r2SCAN-D4//ωB97X-D3(BJ) gives the gas-phase dissociative ionization e⁻ + TeH(SMe) → TeH + SMe⁺ (rearranged) + 2 e⁻ (remark: not checked against measurements) a thermodynamic threshold (T = 0 K) of 10.00 eV.